Simulation summary

normal As–As bond plus 2 extra H atoms near the interface of Al$_{2}$O$_{3}$ with As-terminated In$_{0.5}$Ga$_{0.5}$As(001), 1.2 Å deep in In$_{0.5}$Ga$_{0.5}$As, measured from interface 2, its As-terminated (001) bottom face adjoining Al$_{2}$O$_{3}$ by hybrid DFT (HSE06) (remark: one site in one model; includes a wider rearrangement of the stack; not checked against measurements) → E$_{bind}$(2 H) referenced to free atoms, positive for binding, q = +1 for both initial and final states 4.70 eV
a-InZnO (In:Zn = 1:1), Zn atom (bonded to 4 O; 2.85 Å from the defect) at an O vacancy (charge +2; the missing O was bonded to 2 In and 2 Zn; nearest metals Zn at 2.4 Å, In at 2.5 Å, Zn at 2.7 Å, In at 2.8 Å and Zn at 2.9 Å) by DFT (r2SCAN) (remark: such values missed their lab check; a learned potential made the glass) → ⁶⁷Zn quadrupole coupling constant (C_Q) 20.7 MHz, asymmetry parameter η of the electric field gradient tensor 0.48
zinc-blende ZnSe (F-43m), As$_{Se}$, q = -1 by hybrid DFT (HSE06) → As self-force constant (same in all directions) 12.2 eV/Å²
polar orthorhombic (Pca21) HfO2 with Sr on 6.25% of the cation sites and Mo on 6.25% of the cation sites, stress-free, one quasi-random Hf28Sr2Mo2O64 cell by DFT (PBEsol) → mean strain-clamped static permittivity, electronic plus ionic 26.3, low-frequency dielectric constant along [100], the long axis, at constant strain 22.4, ε$_{22}$^S (static) 29.3, ε$_{c}$ at fixed strain (static, polar axis) 27.2
a-InGaO (In:Ga = 1:2), O atom (bonded to 2 In and 2 Ga at 1.91 to 2.48 Å), sample 7, generated by quenching, no defect introduced by r2SCAN with semicore states (remark: such values missed their lab check; a learned potential made the glass) → C_Q (e²qQ/h) of ¹⁷O 3.23 MHz
gas-phase ion-pair formation e⁻ + NbF5(NCMe) → NbF4(NCMe)⁺ + F⁻ + e⁻, NCMe: acetonitrile by PBE0-D3(BJ)//ωB97X-D3(BJ) (remark: not checked against measurements) → 0 K thermochemical limit for the reaction 8.74 eV
CH$_{2}$C(O)CHCHCHCH/Pt(111) by RPBE//rev-vdW-DF2 (remark: the same calculation in rev-vdW-DF2 missed its lab check) → formation energy (gas-phase references: CH$_{4}$, H$_{2}$O, H$_{2}$) 8.24 eV
a-GaZnO (Ga:Zn = 1:5), Zn atom (bonded to 4 O; 3.79 Å from the defect) at interstitial H (charge -1; as a hydroxyl; nearest metals Ga at 2.4 Å, Zn at 2.4 Å, Zn at 2.8 Å, Zn at 3.0 Å and Zn at 3.1 Å) by HSE06 on r2SCAN geometries (remark: such values missed their lab check; a learned potential made the glass; metals trap two of the electrons, and in HSE06 such forms are almost never as stable as charge +1; includes a lasting rearrangement of the glass) → ⁶⁷Zn quadrupole coupling constant (C_Q) 18.8 MHz
single Ta adatom on the Rh(110) surface by DFT (PBEsol) (remark: the same calculation in r2SCAN+rVV10 missed its lab check on metal adatoms; one such structure, met by chance) → adsorption energy relative to the gas-phase atom after incorporation into or restructuring of the surface -10.209 eV
O vacancy with added H and F near the interface of nitrided SiO2 on the polar faces of 4H-SiC, 0.9 Å into the amorphous SiO$_{2}$ from interface 1, the Si face, (0001), of 4H-SiC against nitrided SiO$_{2}$ by hybrid DFT (HSE06) (remark: one site in one model; not checked against measurements) → passivation energy relative to free H and F atoms (positive for binding), charge state +2 unchanged 8.94 eV, passivation energy relative to free H and F atoms (positive for binding), charge state +1 unchanged 7.80 eV, passivation energy relative to free H and F atoms (positive for binding), charge state 0 unchanged 8.21 eV, binding energy (positive if bound) relative to a free H atom and a free F atom (Fermi level at the VBM of 4H-SiC) 8.94 eV, binding energy (positive if bound) relative to a free H atom and a free F atom (Fermi level at mid-gap of 4H-SiC) 8.21 eV, binding energy (positive if bound) relative to a free H atom and a free F atom (Fermi level at the CBM of 4H-SiC) 8.21 eV
amorphous In-Zn oxide (In:Zn = 1:3), O atom (bonded to 4 Zn; 2.88 Å from the defect) at interstitial H (charge -1; as a hydroxyl; nearest metals Zn at 2.3 Å, Zn at 2.5 Å, Zn at 2.7 Å, In at 2.7 Å and In at 2.7 Å) by DFT (r2SCAN) (remark: not checked against measurements; a learned potential made the glass; it may ionize in a larger cell; metals trap two of the electrons, and in HSE06 such forms are almost never as stable as charge +1; without the cell's charged background, about 0.2 eV higher per unit of positive charge; with the core hole its sign may differ) → initial-state contribution to the O 1s binding energy shift from the average over O atoms in the defect-free film -0.18 eV, initial-state ΔBE(O 1s) vs. the same atom without the defect -0.21 eV
hydroxylated monoclinic ZrO2(-111), with 4.5 bridging OH per nm², reaction O-H* + Ta(NtBu)(NEt2)3 → O-Ta(NtBu)(NEt2)2* + HNEt2 (first ligand exchange), 1.33 nm² cell by r2SCAN+rVV10 (remark: this method missed its lab check on barriers; a barrierless path may exist) → activation barrier from the adsorbed state 0.04 eV, E$_{TS}$ − E(separated reactants) -1.46 eV, reverse activation energy from the adsorbed products 1.12 eV, overall activation energy, largest rise from any state to a later one, with desorption included 0.37 eV